DFT (PBE) gives CdHgSeTe [Pmm2] (biaxially strained by -2% in the (001) plane) an average volume per atom of 32.7 Å^3/atom. LAK gives BaSrRu2O6 [Imm2] a net spin moment of 0.40 μB per atom. revPBE+D3(BJ) predicts that GeSiO4 [Cmmm] (-2% [100] uniaxial strain) has an E(ε) − E(0) of 5.588 meV/atom and a uniaxial normal stress (compression negative) of -10.53 GPa. DFT (PBEsol) predicts that ScBiFe2O6 [R3] (treated as non-magnetic) (remark: doubtful) has an energy difference E − E(FM start) of 312.5 meV per Fe atom. rev-vdW-DF2 gives Pt3Se4Te2 [P3m1] ((0001) plane strained biaxially by +2%, remaining dimensions unchanged) an average nearest-neighbor distance of 2.620 Å, a shortest Te nearest-neighbour distance of 2.672 Å and a largest Te–ligand distance in the first coordination shell of 2.678 Å. GFN1-xTB (tight binding) predicts that InAlPAs [R3m] (biaxially strained by +2% in the (10-10) plane) has an E(ε) − E(0) of 5.259 meV/atom and a half-trace of the in-plane stress tensor (compression negative) of 1.816 GPa. rSCAN predicts that RbPt2S3 [R-3m] (remark: doubtful: it includes the strain energy of another functional's geometry) has a formation enthalpy of -0.81 eV per atom. PBE+U gives Ca4Mn2O7 [Cmce] a lattice parameter a of 12.32 Å, a b-axis length of 5.408 Å and a c lattice constant of 10.09 Å.